When Cu2MgS8Sn3 (space group R-3m) (at T = 300 K) is calculated with r2SCAN meta-GGA, the frequency at which the normalised accumulated lattice thermal conductivity for 100 nm crystallites reaches 50% is 71 cm-1 and the frequency at which the normalised accumulated lattice thermal conductivity for 100 nm crystallites reaches 90% is 238 cm-1.
We ran r2SCAN meta-GGA on TaNbMn2 (space group P4/mmm) and found that its phonon energy at which the cumulative resistivity at 77 K reaches 50% of its total is 18 meV.